Calculated properties

## beta-SnB4O7, interstitial B
r2SCAN with HSE06 band edges results
remark: further charges may be stable
number of unpaired electrons in the +3 charge state: 0.00
number of unpaired electrons in the +2 charge state: 1
number of unpaired electrons in the +1 charge state: 0.00

## α-Si3N4, Si vacancy, site 6c at 0.08 0.51 0
r2SCAN with HSE06 band edges results
remark: further charges may be stable
number of unpaired electrons in the +3 charge state: 1
number of unpaired electrons in the +2 charge state: 0.00
number of unpaired electrons in the 0 charge state: 2
number of unpaired electrons in the -1 charge state: 1
number of unpaired electrons in the -2 charge state: 0.00
number of unpaired electrons in the -3 charge state: 1

## monoclinic ZrO2 (space group P21/c), H incorporated on the O sublattice, site 4e at 0.43 0.17 0.66
r2SCAN with HSE06 band edges results
number of unpaired electrons in the +1 charge state: 0.00
number of unpaired electrons in the 0 charge state: 1
number of unpaired electrons in the -1 charge state: 0.00

## CaSc2O4 (space group Fd-3m), O vacancy
r2SCAN with HSE06 band edges results
remark: further charges may be stable
number of unpaired electrons in the +2 charge state: 0.00
number of unpaired electrons in the +1 charge state: 1
number of unpaired electrons in the 0 charge state: 0.00

## CaIn2O4 (space group Fd-3m), Ni incorporated on the In sublattice
r2SCAN with HSE06 band edges results
number of unpaired electrons in the +1 charge state: 0.00
number of unpaired electrons in the 0 charge state: 1
number of unpaired electrons in the -1 charge state: 2

## CuAlBr4 (space group P-42c), Se incorporated on the Br sublattice
r2SCAN+rVV10 with HSE06 band edges results
remark: further charges may be stable
number of unpaired electrons in the 0 charge state: 1
number of unpaired electrons in the -1 charge state: 0.00

## Rb2CuTaSe4 (space group Fddd), Co incorporated on the Ta sublattice
r2SCAN+rVV10 with HSE06 band edges results
remark: further charges may be stable
number of unpaired electrons in the +1 charge state: 1
number of unpaired electrons in the 0 charge state: 0.00
number of unpaired electrons in the -1 charge state: 5
number of unpaired electrons in the -2 charge state: 4

## fergusonite LaNbO4 (space group C2/c), Ti incorporated on the Nb sublattice
r2SCAN with HSE06 band edges results
number of unpaired electrons in the +2 charge state: 1
number of unpaired electrons in the +1 charge state: 0.00
number of unpaired electrons in the -1 charge state: 0.00

## ScTaO4 (space group Pnc2), interstitial Sc
r2SCAN with HSE06 band edges results
remark: further charges may be stable
number of unpaired electrons in the +3 charge state: 0.00
number of unpaired electrons in the +2 charge state: 1
number of unpaired electrons in the +1 charge state: 0.00

## Sr2YTaO6 (space group P21/c), W incorporated on the Ta sublattice
r2SCAN with HSE06 band edges results
remark: further charges may be stable
number of unpaired electrons in the +1 charge state: 0.00
number of unpaired electrons in the 0 charge state: 1
number of unpaired electrons in the -1 charge state: 2
number of unpaired electrons in the -2 charge state: 3

## SrIn2Se4 (space group Fddd), In on the Sr site, site 16f at 0.12 0.37 0.12
r2SCAN+rVV10 with HSE06 band edges results
remark: further charges may be stable
number of unpaired electrons in the +1 charge state: 0.00
number of unpaired electrons in the 0 charge state: 1
number of unpaired electrons in the -1 charge state: 0.00

## epsilon-Bi2O3, Fe incorporated on the Bi sublattice
r2SCAN with HSE06 band edges results
number of unpaired electrons in the +2 charge state: 3
number of unpaired electrons in the +1 charge state: 4
number of unpaired electrons in the 0 charge state: 5
number of unpaired electrons in the -1 charge state: 4